Calculated properties

Compound  Symmetry  Functional  Mixing enthalpy with respect to C2/m SrPb2O2Cl2 and C2/m SrPb2O2Br2 [meV/atom]
Br1 Cl3 O4 Pb4 Sr2  P1, triclinic  rev-vdW-DF2  1.048